Calculated properties

| formula | space group | functional | calculated band gap [eV] |
|---|---|---|---|
| orthorhombic MgCaSrPAs | Cmc21, #36 | DFT (LDA) | 1.10 |
| orthorhombic Re4V3Si | Pmmm, #47 | PBEsol+DMFT | 0.00 |